r²SCAN gives the (010) surface of NbRuB3 (Cmcm) (remark: on (010), next to Ru) a ΔE‡_diss(H2O*, r²SCAN) of 1.22 eV, a dissociative adsorption barrier of gas-phase H2O (r2SCAN) of 0.68 eV, an adsorption energy ΔE_ads of H2O dissociated into neighboring fragments, calculated with r2SCAN of 0.26 eV and a r2SCAN transition-state energy for H2O dissociation of 0.679 eV.

r²SCAN gives a (0001)-oriented AlV4W3 surface (R3m, No. 160) (remark: on the V side of (0001), nearest to V) a ΔE‡_diss(H2O*, r²SCAN) of 0.35 eV and a r2SCAN transition-state energy for H2O dissociation of -0.517 eV.

r²SCAN predicts that a (0001)-oriented Al2C3Ti5 MAX phase surface (remark: on the Al side of (0001), nearest to Al) has a ΔE‡_diss(H2O*, r²SCAN) of 0.48 eV and a r2SCAN transition-state energy for H2O dissociation of -0.103 eV.

r²SCAN gives the (110) surface of NiPdSi2 (Pmc21) (remark: on (110), nearest to Si) a ΔE‡_diss(H2O*, r²SCAN) of 0.33 eV, an adsorption energy ΔE_ads of H2O dissociated into neighboring fragments, calculated with r2SCAN of -2.14 eV and a r2SCAN transition-state energy for H2O dissociation of -0.156 eV.

r²SCAN gives the (221) surface of Ta3Si2N (P4132) (remark: on the SiN side of (221), O next to Ta, H to N and Ta) a ΔE‡_diss(H2O*, r²SCAN) of 0.36 eV and a r2SCAN transition-state energy for H2O dissociation of -0.838 eV.

r²SCAN gives the (10-14) surface of ZrTiN2 (R-3m) (remark: on (10−14), O next to Zr, H to N and Zr) a ΔE‡_diss(H2O*, r²SCAN) of 0.18 eV and a r2SCAN transition-state energy for H2O dissociation of -0.527 eV.

r²SCAN predicts that a (130)-oriented C3TaTi2 surface (Immm, No. 71) (remark: on (130), O next to Ta, H to C and Ta) has a ΔE‡_diss(H2O*, r²SCAN) of 0.53 eV and a r2SCAN transition-state energy for H2O dissociation of -0.14 eV.

r²SCAN predicts that a (011)-oriented ordered FeGa0.5Al0.5 surface (Pmmm, No. 47) (remark: on the first side of (011), O next to Al, H to Al and Fe) has a ΔE‡_diss(H2O*, r²SCAN) of 0.57 eV, a dissociative adsorption barrier of gas-phase H2O (r2SCAN) of 0.18 eV and a r2SCAN transition-state energy for H2O dissociation of 0.183 eV.

r²SCAN gives a (131)-oriented GeSiZr3 surface (Cmmm, No. 65) (remark: on (131), O next to Zr, H to Ge and Zr) a ΔE‡_diss(H2O*, r²SCAN) of 0.18 eV and a r2SCAN transition-state energy for H2O dissociation of -1.141 eV.

r²SCAN gives a (001)-oriented Co3Hf2Ni4 surface (C2/m, No. 12) (remark: on (001), O next to Hf, H to Hf and Ni) a ΔE‡_diss(H2O*, r²SCAN) of 0.41 eV and a r2SCAN transition-state energy for H2O dissociation of -0.322 eV.

r²SCAN gives the (10-12) surface of Zr3C2N (P-3m1) (remark: on (10−12), O next to Zr, H to C and Zr) a ΔE‡_diss(H2O*, r²SCAN) of 0.22 eV and a r2SCAN transition-state energy for H2O dissociation of -0.522 eV.

r²SCAN predicts that a (111)-oriented B2Ru2Th surface (Fddd, No. 70) (remark: on (111), O next to Th, H to Ru and Th) has a ΔE‡_diss(H2O*, r²SCAN) of 0.26 eV and a r2SCAN transition-state energy for H2O dissociation of -0.863 eV.

r²SCAN gives a (001)-oriented B4MoTa2Ti3 surface (Amm2, No. 38) (remark: on the first side of (001), next to Ti) a ΔE‡_diss(H2O*, r²SCAN) of 0.06 eV and a r2SCAN transition-state energy for H2O dissociation of -1.418 eV.

r²SCAN gives the (101) surface of MoMnAs2 (P21/m) (remark: on (101), O next to Mn, H to As) a ΔE‡_diss(H2O*, r²SCAN) of 0.65 eV and a r2SCAN transition-state energy for H2O dissociation of -0.01 eV.

r²SCAN predicts that a (011)-oriented LuNiRu surface (Imma, No. 74) (remark: on (011), O next to Lu, H to Lu and Ni) has a ΔE‡_diss(H2O*, r²SCAN) of 0.20 eV and a r2SCAN transition-state energy for H2O dissociation of -0.93 eV.

r²SCAN predicts that a (10-12)-oriented InPt2Tb surface (P6_3/mmc, No. 194) (remark: on (10−12), O next to Tb, H to Pt and Tb) has a ΔE‡_diss(H2O*, r²SCAN) of 0.26 eV and a r2SCAN transition-state energy for H2O dissociation of -0.763 eV.

r²SCAN predicts that the (10-10) surface of Pt2InSb (P-6m2) (remark: on the In side of (10−10), O next to In, H to Pt) has a ΔE‡_diss(H2O*, r²SCAN) of 1.01 eV, a dissociative adsorption barrier of gas-phase H2O (r2SCAN) of 0.54 eV, an adsorption energy ΔE_ads of H2O dissociated into neighboring fragments, calculated with r2SCAN of -0.06 eV and a r2SCAN transition-state energy for H2O dissociation of 0.541 eV.

r²SCAN predicts that the (111) surface of Nb6Co16Ge7 (Fm-3m) (remark: on the NbCo side of (111), next to Co and Nb) has a ΔE‡_diss(H2O*, r²SCAN) of 0.33 eV, a r2SCAN transition-state energy for H2O dissociation of -0.596 eV and an adsorption energy ΔE_ads of H2O dissociated into neighboring fragments, calculated with r2SCAN of -2.69 eV.

r²SCAN gives a (112)-oriented B4Co2Ta surface (Immm, No. 71) (remark: on (112), O next to Ta, H to B and Ta) a ΔE‡_diss(H2O*, r²SCAN) of 0.74 eV, an adsorption energy ΔE_ads of H2O dissociated into neighboring fragments, calculated with r2SCAN of -1.15 eV and a r2SCAN transition-state energy for H2O dissociation of -0.245 eV.

r²SCAN gives a (112)-oriented AsCuHfSi surface (P4/nmm, No. 129) (remark: on (112), O next to Hf, H to Hf and Si) a ΔE‡_diss(H2O*, r²SCAN) of 0.46 eV, a r2SCAN transition-state energy for H2O dissociation of -0.594 eV and an adsorption energy ΔE_ads of H2O dissociated into neighboring fragments, calculated with r2SCAN of -1.82 eV.

r²SCAN predicts that a (110)-oriented Co7Fe9 surface (Pm-3m, No. 221) (remark: on the Fe5Co3 side of (110), O next to Fe, H to Co and Fe) has a ΔE‡_diss(H2O*, r²SCAN) of 0.55 eV, an adsorption energy ΔE_ads of H2O dissociated into neighboring fragments, calculated with r2SCAN of -1.87 eV and a r2SCAN transition-state energy for H2O dissociation of -0.043 eV.

r²SCAN gives a (0001)-oriented AlFe3Sc2 surface (P6_3/mmc, No. 194) (remark: on (0001), O next to Sc, H to Fe and Sc) a ΔE‡_diss(H2O*, r²SCAN) of 0.35 eV and a r2SCAN transition-state energy for H2O dissociation of -0.673 eV.

r²SCAN predicts that a (301)-oriented Fe5Ir4 surface (I4/mmm, No. 139) (remark: on (301), O next to Fe, H to Ir) has a ΔE‡_diss(H2O*, r²SCAN) of 0.63 eV, a dissociative adsorption barrier of gas-phase H2O (r2SCAN) of 0.04 eV, an adsorption energy ΔE_ads of H2O dissociated into neighboring fragments, calculated with r2SCAN of -1.56 eV and a r2SCAN transition-state energy for H2O dissociation of 0.043 eV.

r²SCAN predicts that a (112)-oriented GeSi2Ta5 surface (I4/mcm, No. 140) (remark: on the Ta2Si side of (112), next to Ta) has a ΔE‡_diss(H2O*, r²SCAN) of 0.30 eV, a r2SCAN transition-state energy for H2O dissociation of -0.842 eV and an adsorption energy ΔE_ads of H2O dissociated into neighboring fragments, calculated with r2SCAN of -2.85 eV.